According to HSE06, Y4Bi3Sb (space group No. 13) has a calculated E_gap with SO coupling of 0.00 eV.
At the r2SCAN+rVV10 level, Cs2RbNbTe4 (space group No. 121) shows a principal component of the electric field gradient at the cesium site of -10.2 ×10²¹ V/m², an asymmetry parameter of the electric field gradient at Cs of 0.25, an absolute value of the nuclear quadrupole coupling constant of cesium of 0.842 MHz, a highest nuclear quadrupole resonance frequency of cesium of 0.179 MHz, a principal component of the electric field gradient at the rubidium site of -5.64 ×10²¹ V/m² and an asymmetry parameter of the electric field gradient at Rb of 0.00.